Computed values

2H-gold, Zn at a substitutional site, 1 in 36
functional: r2SCAN meta-GGA
mean dopant-site bond length (CN = 12): 2.872 angstrom
volumetric strain based on volume per atom: -0.657 %

Ti3Sn [Pm-3m], Ga substituting for Ti, 1 in 24
functional: r2SCAN meta-GGA
mean dopant-site bond length (CN = 12): 2.914 angstrom
volumetric strain based on volume per atom: -0.338 %

AuCu3-type UPb3 [Pm-3m], substitutional Cd impurity at the Pb site, 1 in 24
functional: DFT (PBEsol)
remark: not the ground state
mean dopant-site bond length (CN = 12): 3.312 angstrom
volumetric strain based on volume per atom: -0.582 %

L1₂-ordered Pt3Ag, substitutional Ga impurity at the Pt site, 16.7% Ga
functional: r2SCAN meta-GGA
mean dopant-site bond length (CN = 12): 2.801 angstrom
volumetric strain based on volume per atom: -0.687 %

NaMoTl2F6 [Fm-3m], Sn substituting for Tl, 1 in 8
functional: DFT (PBEsol)
remark: doubtful: the cells may differ in a second way, such as a distortion that only some of them made, so their differences needn't come from the stated change
mean dopant-site bond length (CN = 12): 2.926 angstrom

L10 AuCu [P4/mmm], substitutional Pt impurity at the Cu site, 1 in 16
functional: r2SCAN meta-GGA
mean dopant-site bond length (CN = 12): 2.781 angstrom
volumetric strain based on volume per atom: 1.060 %

Pt3Al [P4/mbm], substitutional Sc impurity at the Pt site (site 3 of 3), 1 in 24
functional: r2SCAN meta-GGA
remark: doubtful: a label or description may not fit the structure that was computed
mean dopant-site bond length (CN = 12): 2.821 angstrom

AgAl5 [P3m1], In substituting for Al (site 6 of 10), 1 in 40
functional: r2SCAN meta-GGA
remark: doubtful: the cell, or its vacuum, may be too small for this result
mean dopant-site bond length (CN = 12): 2.902 angstrom

cubic perovskite BaNbO3, substitutional Gd impurity at the Ba site, 1 in 8
functional: DFT (PBEsol)
remark: doubtful: the cells may differ in a second way, such as a distortion that only some of them made, so their differences needn't come from the stated change
mean dopant-site bond length (CN = 12): 2.845 angstrom

TiTaIr2Co4 [P4mm], substitutional Fe impurity at the Ir site, 1 in 8
functional: r2SCAN meta-GGA
remark: doubtful: the cells may be in different spin or electronic states, so their differences needn't come from the stated change
mean dopant-site bond length (CN = 12): 2.666 angstrom

γ2-Mn5Al8 [R3m], Ir substituting for Mn (next to 3 Al and 9 Mn), 1 in 10
functional: r2SCAN meta-GGA
mean dopant-site bond length (CN = 12): 2.640 angstrom

L12 TaRh3 [Pm-3m], Al substituting for Rh, 8.33% Al
functional: r2SCAN meta-GGA
mean dopant-site bond length (CN = 12): 2.748 angstrom
volumetric strain based on volume per atom: 0.465 %

NbRh [Pmma], substitutional Ti impurity at the Nb site (site 2 of 2), 1 in 12
functional: r2SCAN meta-GGA
mean dopant-site bond length (CN = 12): 2.808 angstrom
volumetric strain based on volume per atom: -0.063 %

BaTiO3 [C2221], Ca substituting for Ba (site 1 of 2), 1 in 6
functional: r2SCAN meta-GGA
remark: doubtful: the result may have an error that comes from the set-up or the analysis
mean dopant-site bond length (CN = 12): 2.847 angstrom

Fe11Co [P-6m2], substitutional Al impurity at the Fe site (site 6 of 6), 2.27% Al
functional: r2SCAN meta-GGA
remark: doubtful: the cells may be in different spin or electronic states, so their differences needn't come from the stated change
mean dopant-site bond length (CN = 12): 2.563 angstrom

Sr2TiTaO6 [Fm-3m], Sc substituting for Sr, 1 in 8
functional: r2SCAN meta-GGA
remark: doubtful: the cell's symmetry or starting geometry may have kept it from a lower structure
mean dopant-site bond length (CN = 12): 2.756 angstrom

BaBi3 [Pm-3m], substitutional Si impurity at the Bi site, 1 in 24
functional: r2SCAN meta-GGA
remark: doubtful: the cell's symmetry or starting geometry may have kept it from a lower structure
mean dopant-site bond length (CN = 12): 3.522 angstrom
volumetric strain based on volume per atom: -0.932 %

zeta′-Au5Sn, substitutional Cu impurity at the Au site (next to 10 Au and 2 Sn), 1 in 20
functional: r2SCAN meta-GGA
mean dopant-site bond length (CN = 12): 2.896 angstrom
volumetric strain based on volume per atom: -1.206 %